We ran DFT-r2SCAN on Zn2MgSc2 [P4/mbm, no. 127] and found that its shear elastic modulus is 45.1 GPa, its modulus of elasticity in tension is 112 GPa, its ν is 0.24, its ρ_calc is 4.15 g/cc, its modulus of hydrostatic compression is 71.0 GPa and its universal anisotropy index (5G_V/G_R + K_V/K_R − 6) is 1.0. When PdNb2Ti [P4mm, no. 99] is calculated with DFT-r2SCAN, the Re(ε) at 633 nm is -11 and the Im(ε) at 633 nm is 30. We ran r2SCAN+rVV10 on LuLiCs2As2 [Ibam, no. 72] and found that its energy spacing of the two uppermost valence bands is 0.53 eV. We ran DFT-r2SCAN on Ga9Pd2Ho3 [Immm, no. 71] and found that its unscreened free-electron (Drude) plasma energy is 2.88 eV, its lowest bare plasma energy over all polarisations is 2.59 eV, its lowest plasmon energy is 14.69 eV, its solar absorptance at zero transmittance is 40 %, its visible light transmittance of a 10 nm film is 14 % and its energy width ΔE of the hyperbolic window is 0.00 eV. When NpAc2Cs3S6 [C2/m, no. 12] is calculated with r2SCAN+rVV10, the formation energy is -2.10 eV/atom. When Rh2BiCaO6 [R3, no. 146] is calculated with DFT-r2SCAN, the cell volume per atom is 11.9 Å^3/atom. We ran DFT-r2SCAN on Ga2Au3Mg2 [C2/m, no. 12] and found that its λ at the reflectance dip is 560 nm and its reflectance at the dip is 59 %. When Cu2VSe4 [P-42m] is calculated with r2SCAN+rVV10, the perceptual lightness L* is 62, the color coordinate a* is 4, the CIELAB yellow-blue coordinate b* is 0.00 and the colour coordinate C* (CIELAB) is 4. We ran r2SCAN+rVV10 shifted to the HSE06 gap on AgCmSe2 [P-42_1m, no. 113] and found that its calculated blueshift of the absorption onset from the bandgap is 0.39 eV, its direct absorption onset at α = 10 μm⁻¹ is 2.81 eV, its linear absorption coefficient (direct transitions, 589 nm) is 0.28 per μm and its ideal solar conversion efficiency of a 0.5 micron thick PV cell without phonon-assisted absorption is 14.9 %. When RbNbO(SO4)2 [Pnma] is calculated with r2SCAN shifted to the HSE06 gap, the refractive index extrapolated to infinite wavelength is 1.68, the high-frequency dielectric constant is 2.82, the optical constant n at 589 nm is 1.70, the birefringence in the long-wavelength limit is 0.045, the Δn at 589 nm is 0.044 and the V_d is 40. We ran DFT-r2SCAN on LaCaS2 [P4/mmm, no. 123] and found that its imaginary part of the interband dielectric function at 0.5 eV is 0.63, its imaginary part of the interband dielectric function at 0.75 eV is 0.26, its imaginary part of the interband dielectric function at 1 eV is 0.24, its imaginary part of the interband dielectric function at 1.25 eV is 0.47, its imaginary part of the interband dielectric function at 1.5 eV is 0.95 and its imaginary part of the interband dielectric function at 2 eV is 1.4. When InCd3Ca4 [I4/mmm, no. 139] is calculated with DFT-r2SCAN, the cell volume per atom is 27.9 Å^3/atom. We ran r2SCAN+rVV10 on the 193Ir Mössbauer parameters of IrPbCl6 [P-1, no. 2] and found that its average isomer shift relative to Ir metal is -1.05 mm/s. When TlPuC2O6 [C2/c, no. 15] is calculated with DFT-HSE06, the calculated bandgap is 3.61 eV. When Nb2Sm4Na2K2O13 [C2/c, no. 15] is calculated with DFT-r2SCAN, the electron effective mass m_e* along the c direction is 11 m₀ and the conduction-band effective mass along b is 22 m₀. When NiNbS2 [P2_1/c, no. 14] is calculated with r2SCAN+rVV10, the V_zz at the Ni nucleus is -2.89 ×10²¹ V/m², the quadrupole asymmetry parameter for nickel is 0.75, the Ni quadrupolar coupling magnitude is 11.3 MHz, the highest Ni NQR frequency is 6.18 MHz, the V_zz at the Nb nucleus is 8.56 ×10²¹ V/m² and the quadrupole asymmetry parameter for niobium is 0.71. When LaTiSi2O7 [C2] is calculated with DFT-HSE06, the largest absolute integrated magnetization in any Ti atomic sphere is 0.71 μ_B. We ran DFT-r2SCAN on Sn2InPd3 [Cmcm, no. 63] and found that its σ_abs/V for a small spherical nanoparticle in water at λ = 400–700 nm is 19 μm²/μm³ and its σ_abs/V for a small spherical nanoparticle in water at λ = 700–1350 nm is 5.9 μm²/μm³. We ran DFT-r2SCAN on Cs2PBr5 [I4mm, no. 107] and found that its r2SCAN band gap without spin-orbit coupling is 2.54 eV. We ran DFT-r2SCAN on Ga4InPt3Gd2 [Cmc2_1, no. 36] and found that its formation energy is -0.95 eV/atom. When ZrSe2 [P21/m] is calculated with r2SCAN+SOC, the spin splitting of the valence band is 0.00 meV, the VB spin-splitting coefficient α is 0.00 eV Å, the SOC-induced conduction-band spin splitting is 0.00 meV and the coefficient α of the linear-in-k spin splitting in the conduction band is 0.00 eV Å. We ran r2SCAN+SOC on IrCo3 [I4/mmm, no. 139] and found that its magnetocrystalline anisotropy energy per unit volume is 4.47 MJ/m³, its magnetic anisotropy energy (MAE) is 0.45 meV per magnetic atom, its anisotropy field B_a is 6.8 T, its hardness parameter κ is 1.44, its theoretical maximum energy product is 540 kJ/m³ and its spin magnetization is 1.65 T. When C18H10Cl2N2O2 [P-1, no. 2] is calculated with r2SCAN+rVV10, the stiffness matrix element C45 is 1.3 GPa, the stiffness matrix element C46 is 1.7 GPa and the stiffness matrix element C56 is 1.2 GPa. We ran r2SCAN+U on TaNiLaSrO6 [Cm, no. 8] and found that its magnetic moment per atom is 0.04 μB per atom.